DFT results

According to r2SCAN+rVV10, a (010)-oriented V3C2 surface (#63) (9.3 Å thick) has a surface energy σ of 4.31 J/m2.
At the hybrid DFT (HSE06) level, a copper dopant on a ruthenium site (next to 3 Pt and 9 Ru) in Ru5Pt (#189) (1 of 30 replaced) shows a DOS within ~0.4 eV of EF of 0.691 states/eV per atom.
At the DFT-PBEsol level, the (001) surface of Cs2PuO2Cl4 (C2/m) (5.9 Å film) (remark: doubtful: the run may have ended in a false, metastable or unconverged electronic or spin state) shows a VBM depth below vacuum of 5.51 eV.
At the DFT-PBEsol level, a (10-10)-oriented Zr3Ni4Si2 surface (#189) (21.8 Å thick) shows a surface energy σ of 2.41 J/m2.
At the r2SCAN+rVV10 level, the (100) surface of BaLaNO (Pca21) (11.1 Å film) shows an electron affinity χ of 1.15 eV.
At the DFT (r2SCAN) level, a niobium dopant on a tellurium site in TeO3 (#182) (1 of 12 replaced) shows an energy of substitution of -5.30 eV.
According to DFT-PBEsol, AuCu2Zn (#22) has a bulk modulus of 156 GPa.
At the hybrid DFT (HSE06) level, Nb2MoSi2 (#127) shows an average volume per atom of 15.1 Å³/atom.
At the DFT-PBEsol level, a (11-20)-oriented Pd2NiGe4 surface (#166) (3.9 Å thick) shows a surface energy σ of 1.10 J/m2.
According to hybrid DFT (HSE06), the (100) surface of Sr2ZnWO6 (I4/m) (8.3 Å film) has a VBM depth below vacuum of 6.44 eV.
According to BEEF-vdW, a (110)-oriented Cs2TaF2Br4 surface (#12) (12.2 Å thick) has a DOS within ~0.2 eV of EF of 0.560 states/eV per atom.
According to BEEF-vdW, Ti2MoCr3 (P4/mmm) has a DOS within ~0.4 eV of EF of 1.389 states/eV per atom.
At the r2SCAN+D3(BJ) level, a 2D form of ordered SnS1.5Se0.5 (#2) (2L) (remark: doubtful) shows a reciprocal of the direction-averaged inverse hole effective mass of 0.495 mₑ.
At the DFT (r2SCAN) level, a neutral missing carbon atom in Ge5C (#164) (36-site supercell) shows an average outward movement of the atoms coordinating the defect site of -1.302 angstrom and a displacement d_max of the most displaced host atom of 1.302 angstrom.
According to DFT (r2SCAN), a neutral palladium antisite on the silver site in CaPd2Ag4 (#139) (28-site supercell) has a DOS within ~0.4 eV of EF of 0.327 states/eV per atom.
At the DFT (r2SCAN) level, InSnBr3 (R-3) shows a calculated min. direct gap of 2.238 eV.
At the SevenNet-0 (machine-learned potential) level, ordered Cd0.25Zn0.625Hg0.125S0.25Te0.75 (#38) shows an average volume per atom of 29.5 Å³/atom.
According to DFT (r2SCAN), Cd3Zn3STe5 (#1) has a unit-cell edge length a of 4.355 angstrom, a unit-cell parameter b of 7.240 angstrom and a c-axis lattice parameter of 11.63 angstrom.
At the DFT-PBEsol level, a (001)-oriented Ti2NbGe6 surface (#21) (6.7 Å thick) shows a DOS within ~0.2 eV of EF of 1.060 states/eV per atom.
At the DFT (r2SCAN) level, Lu substituting for Ta (site 2 of 2) in 4Hb-TaSe2 (P63/mmc) (1 in 12) (remark: doubtful: it includes the strain energy of another functional's geometry) shows an energy of substitution of -1.02 eV.
According to hybrid DFT (HSE06), Co substituting for Au in Ba3Au2Zn2As4 (P-3m1) (1 in 6) has a calculated energy separation between the highest filled and lowest empty states of 0.181 eV, a net spin magnetisation per cell of 2 μ_B and a largest atomic spin magnetic moment of 1.906 μ_B.
According to MGGAC, a neutral zirconium antisite on the germanium site in ordered Zr0.5Ti0.5Ge0.5Si1.5 (#20) (36-site supercell) has a DOS within ~0.4 eV of EF of 0.378 states/eV per atom.
According to DFT-PBEsol, a (11-20)-oriented Zr3NbAl2C2 surface (#156) (4.8 Å thick) has a workfunction of 3.56 eV.
At the BLYP level, Ta substituting for Sn in Ti3Sn (Pm-3m) (1 in 8) (remark: doubtful: it includes the strain energy of another functional's geometry) shows an energy of substitution of 0.39 eV.